{"formula": "rutile tin(IV) oxide", "sg": "#136", "case": "nitrogen-for-oxygen substitution, site fraction 1/16", "xc": "DFT (LDA)", "total spin moment m_s of the cell [μ_B]": 1, "maximum site-projected spin moment [μ_B]": 0.940}